Simulation summary

At the LAK ΔSCF on r2SCAN geometries level, an In atom (neighbours O at 2.08, 2.17, 2.18, 2.25, 2.27 and 2.36 Å; nearest metal Ga at 3.17 Å) in amorphous In-Ga oxide (In:Ga = 1:2) (defect-free, quenched sample 1) (remark: not checked against measurements; a learned potential made the glass) shows a core-level In 3d binding-energy shift (relative to its element's mean in the defect-free film) of 0.31 eV.
According to HSE06 on r2SCAN geometries, a Zn atom (bonded to 4 O; 3.06 Å from the defect) at an O vacancy (charge 0; the missing O was bonded to 2 In and 2 Zn; nearest metals In at 2.0 Å, In at 2.2 Å, Zn at 2.6 Å, Zn at 3.1 Å and In at 3.7 Å) in amorphous 2:1:2 indium-gallium-zinc oxide (remark: such values missed their lab check; a learned potential made the glass; it may ionize in a larger cell) has a quadrupole coupling C_Q of ⁶⁷Zn of 26.4 MHz.
According to scalar-relativistic r2SCAN, an isolated Si⁰–La⁰ atom pair (vs. E$_{cm}$, classical scattering on the repulsive part of V(r), lowest state found) (remark: not checked against measurements) has a momentum-transfer cross section (at 100 eV) of 4.54 Å², a momentum-transfer cross section (at 300 eV) of 2.60 Å², a momentum-transfer cross section (at 1000 eV) of 1.27 Å² and a momentum-transfer cross section (at 3000 eV) of 0.607 Å².
According to LAK on r2SCAN geometries, a Zn atom (bonded to 4 O; 3.13 Å from the defect) at interstitial H (charge +1; as a hydroxyl; nearest metals In at 2.4 Å, In at 2.5 Å, In at 2.6 Å, Ga at 3.1 Å and In at 3.1 Å) in amorphous 3:1:1 indium-gallium-zinc oxide (remark: such values missed their lab check; a learned potential made the glass) has a quadrupole coupling C_Q of ⁶⁷Zn of 21.9 MHz.
At the PBEsol ΔSCF on r2SCAN geometries level, a Ta atom (bonded to 5 C at 2.16 to 2.29 Å and 1 Hf at 3.08 Å; in the electrode's outer plane) in a stack of monoclinic HfO2(001) between TaC(001) electrodes (remark: atoms' shifts narrowly missed their lab check; one small model of the interface) shows a difference of the Ta 4f binding energy from that of gaseous TaF5 (the solid's counted from the Fermi level, and the gas's from the vacuum level) of -11.95 eV, a core-level Ta 4f binding-energy shift (relative to the mean line inside the electrode) of -0.35 eV, an initial-state part of the Ta 4f shift (relative to the mean line inside the electrode) of -0.35 eV and a final-state (screening) part of the Ta 4f shift (relative to the mean line inside the electrode) of 0.00 eV.
At the LAK on r2SCAN geometries level, an O atom (bonded to 2 In, 1 Ga and 1 Zn at 1.94 to 2.19 Å) in a-InGaZnO$_4$ (cooling rate 270 K/ps) (quenched sample no. 5, free of defects) (remark: such values missed their lab check; a learned potential made the glass) shows a quadrupole coupling C_Q of ¹⁷O of 0.76 MHz.
According to DFT (PBEsol), antipolar orthorhombic (Pbca) ZrO2 with Mg on 3.12% of the cation sites and compensating vacancies on 1.56% of the O sites (clamped to the polar phase's (001) plane at +2% biaxial strain, in its own lowest orientation, one quasi-random Zr31MgO63 cell) (remark: not checked against measurements) has an energy relative to the polar Pca21 film of -17.2 meV per formula unit.
According to HSE06 ΔSCF on r2SCAN+rVV10 geometries, a C atom (in a molecule with no bond to the surface; bonded to 2 O and C) of intact adsorbed acetic acid on α-cristobalite SiO2(101) with 4.9 single silanols per nm² (coverage 0.61 per nm²) (remark: its lab check passed, but had no case like this; less sure, as electrons probably drifted into a level that the hole pulls down) has a core-level C 1s binding energy (from the vacuum level of the adsorbate-free surface, calibrated to one measured line) of 295.58 eV.
At the r2SCAN meta-GGA level, a Ga atom (bonded to 4 O and 1 H; to 4 O without the defect; 2.19 Å from the defect) at interstitial H (charge -1; as H on metal; nearest metals Ga at 1.6 Å, Ga at 2.2 Å, Ga at 3.2 Å, Ga at 3.3 Å and In at 3.4 Å) in amorphous 1:4:1 indium-gallium-zinc oxide (remark: not checked against measurements; a learned potential made the glass; usually not the lowest form at this charge; includes a lasting rearrangement of the glass; without the cell's charged background, about 0.2 eV higher per unit of positive charge; with the core hole its sign may differ) shows an initial-state Ga 1s binding-energy shift (relative to its element's mean in the defect-free film) of -0.10 eV and an initial-state Ga 1s binding-energy shift (relative to the same atom without the defect) of 0.21 eV.
According to r2SCAN+rVV10, a single adatom of Ru on Co(0001) with one quarter of its top-layer sites taken by Sn (remark: this method missed its lab check on metal adatoms; the added element's arrangement is assumed) has an adsorption energy from the free atom (negative if bound) of -4.992 eV.
At the ωB97M-V with measured sublimation enthalpies and rev-vdW-DF2's formation energy of the solid level, the reaction MoCl5(g) + 9 SiH3Cl(g) → MoSi2(s) + 7 SiCl2(g) + 27/2 H2(g) (remark: this method missed its lab check) shows a reaction enthalpy at 298 K of 3.01 eV.
At the harmonic transition-state theory on rev-vdW-DF2 level, the reaction CH3NHCHCH2* → CH3NHCHCH* + H* on Co/Si-terminated CoSi(100) (remark: this method missed its lab check on barriers) shows a log10 of the forward rate constant in s⁻¹ (200 °C) of 5.0, a log10 of the forward rate constant in s⁻¹ (300 °C) of 6.7, a log10 of the forward rate constant in s⁻¹ (400 °C) of 7.9, a log10 of the backward rate constant in s⁻¹ (300 °C, per site at unit coverages) of 9.4 and a log10 of the reaction probability per collision from the gas (300 °C) of 0.0.
According to r2SCAN+rVV10//rev-vdW-DF2, the reaction Zr(CH3NCH2)(N(CH3)2)3* → Zr(N(CH3)2)3* + CH3NCH2* on Si-terminated ZrSi2(021) (axes c < a < b) (remark: this method puts whole depositions too far uphill) has a reaction energy (each species adsorbed separately) of 0.13 eV.
According to HSE06-D3(BJ)//r2SCAN+rVV10, the reaction Ca* + 2 F* + 2 Sn(acac)2(g) → Ca vacancy + Ca(acac)2(g) + 2 SnF(acac)(g) at a top Ca atom (originally bonded to 7 F) on CaF$_2$(111) (1.52 nm² slab cell) (remark: r2SCAN+rVV10 missed its lab check on which materials etch) has an overall reaction energy per atom removed of 4.73 eV.
At the rev-vdW-DF2 on r2SCAN+rVV10 geometries level, one H2O molecule in hydrogenated amorphous silicon carbon nitride (SiCN:H) with 39 at.% H (model composition Si$_{36}$N$_{22}$C$_{28}$H$_{54}$) (most stable site in a single supercell, center 2.33 Å from the nearest unperturbed host atom, shortest guest–host distance d(H–N) = 1.98 Å) (remark: not checked against measurements; the glass is a bond-switching model; for the intact gas, which may also react with the glass) shows a solution energy (from the free gas, negative if bound) of -0.54 eV.
According to ωB97X-D3(BJ), the product complex of the gas-phase abstraction MoCl4 + CH3 → MoCl3 + CH3Cl (quartet) has a Mo-Cl distance (bond that the reaction breaks) of 2.61 Å, a Mo-Cl Mayer bond order (bond that the reaction breaks) of 0.39, a C-Cl distance (bond that the reaction forms) of 1.79 Å and a C-Cl Mayer bond order (bond that the reaction forms) of 0.90.